First-principles data

| crystal | symmetry | case | method | result |
|---|---|---|---|---|
| cubic Tl3Sr (111) surface | #221 | 11.3 Å thick film | DFT-HSE06 | computed band-gap energy 0.00 eV |
| rhombohedral Ni2Co2Ru3 (0001) surface | #166 | 14.3 Å thick film | MACE-MPA-0 (machine-learned potential) | specific surface energy 2.38 J/m2 |
| monoclinic tungsten diarsenide | #12 | vanadium-on-W substitution, substituted fraction x = 1/12 | DFT-HSE06 | N(E) within ~0.4 eV of EF 0.292 states/eV per atom |
| hexagonal BiHf4AsP2 | #187 | - | HISS | N(E) within ~0.2 eV of EF 0.176 states/eV per atom |